Computed values

rev-vdW-DF2 gives CN on O/Ru(0001) at an O precoverage of 9.8 atoms/nm² (1.02 nm² surface supercell) (remark: this method missed its lab check on clean surfaces) a formation energy referenced to gas-phase CH<sub>4</sub>, NH<sub>3</sub> and H<sub>2</sub> of 2.80 eV and a change in adsorption energy relative to the clean surface (positive = weaker binding) of 1.11 eV.
DFT-r2SCAN predicts that substitutional F at the O site in amorphous InGaZnO<sub>4</sub> quenched at 270 K/ps (O site with bond lengths of 1.87, 1.98 Å (O–Zn) and 2.08, 2.22 Å (O–In) before defect formation, ε<sub>F</sub> at the CBM, μ = ½E(F<sub>2</sub>) and ½E(O<sub>2</sub>)) (remark: a learned potential made the glass; not checked against measurements; one site in one model; in a larger cell the conduction band may take its electrons; includes a lasting rearrangement of the glass) has a charged-state formation energy (q = -1) of 0.99 eV.
RPBE//rev-vdW-DF2 predicts that MoO(CH<sub>3</sub>)Cl<sub>2</sub>* on Mo(110) (remark: the same calculation in rev-vdW-DF2 missed its lab check; a bond is so stretched that an adsorbate may be little more than its pieces; some starts fell apart, so it may be short-lived) has a ΔE<sub>f</sub> (vs. Mo(s), CH<sub>4</sub>(g), HCl(g), H<sub>2</sub>O(g), H<sub>2</sub>(g)) of -2.11 eV.